DFT results

crystal & symmetry & case & method & result \\
\hline
trigonal W$_2$Mo$_4$C$_5$Si & P3m1, trigonal & neutral W-on-Mo antisite (W$_\text{Mo}$) (site 4 of 4), 48-atom cell, from the pure elements & DFT-PBEsol & formation energy 0.0 eV \\
Ru4NiAl5 & P4/mmm & - & DFT-r2SCAN & V/N 13 Å^3/atom \\
trigonal SiGeBi$_2$Te$_6$ & P31m, trigonal & - & MACE-MPA-0+D3(BJ) (machine-learned potential) & B$_0$ 29 GPa \\
tetragonal WNi$_3$Zn$_2$ & P4/mmm, tetragonal & (110) face, 3.8 Å film & DFT-r2SCAN & mean nearest-neighbour distance 2.448 Å; extent of the slab's atomic coordinates along the surface normal 2.283 Å; shortest interatomic distance 2.417 Å \\